According to HSE06 hybrid DFT, monoclinic Ca3MgGa6O14 in Cm has an atomic volume of 15.1 Å3/atom.
According to the study of doping limits (r2SCAN+rVV10, against HSE06's band edges), chalcopyrite Ga2SbAs has an n-type doping limit below the conduction band minimum of -0.18 eV and a p-type pinning energy relative to the VBM of -0.86 eV.
According to r2SCAN meta-GGA, trigonal AuPt2Ti5C4 in P-3m1 has a density ρ of 9.86 g/cm^3, a decomposition energy (negative if stable) of 61 meV/atom, a cohesive energy of 6.56 eV/atom and a N(E_F) of 0.25 per eV per atom.
According to r2SCAN+rVV10, the (010) monoclinic Au3Sr10LiO15 surface in Cm has a surface energy σ of 0.83 J m⁻².
At the r2SCAN meta-GGA level, the (111) surface of Mg3B2N4 in Ccce shows a surface energy σ of 0.84 J m⁻².
According to r2SCAN+U+rVV10, monoclinic MoV4Ni2O15 in C2/m (remark: the magnetic order is undecided) has a max. atomic moment of 1.68 μB, a volume magnetization μ_0M of 0.00 T and an energy by which FM order is favored over the best competing order of -1 meV per magnetic atom.
At the r2SCAN meta-GGA level, orthorhombic SnHgSr3S4F4 in C222_1 shows a formation energy from the elements of -2.46 eV/atom.
At the r2SCAN meta-GGA level, monoclinic Al3CsGe3O11 in P2_1 shows a percentage area of the main crystallographic form in the equilibrium habit of 65 %.
At the r2SCAN meta-GGA level, Au5Al6O12 in P-62m shows an atomic volume of 11.3 Å3/atom.
According to HSE06 hybrid DFT, monoclinic GaZn2CuTe4 in Pc has a theoretical band gap of 1.57 eV.
At the r2SCAN meta-GGA level, hexagonal Re3Ta2Si in P6_3/mmc shows a bulk modulus B of 301 GPa.
According to r2SCAN+U, the (100) surface of CaBi2O4 in C2/m has a surface energy σ of 0.06 J m⁻².
At the r2SCAN+rVV10 level, monoclinic In2CsSb3 in Pm shows a density ρ of 5.12 g/cm^3, a decomposition energy (negative if stable) of 60 meV/atom, a cohesive energy of 2.73 eV/atom and a N(E_F) of 0.08 per eV per atom.
At the r2SCAN meta-GGA level, the (100) orthorhombic ZnMgS2 surface in Pna2_1 shows a surface energy σ of 0.56 J m⁻².
At the r2SCAN+rVV10 level, the (211) tetragonal Ca4Sb2Te surface in I-42d shows a surface energy σ of 0.80 J m⁻².
At the r2SCAN+rVV10 level, monoclinic Zr9Sc4S24 in C2/m shows a total magnetic moment per atom of 0.00 Bohr magnetons per atom.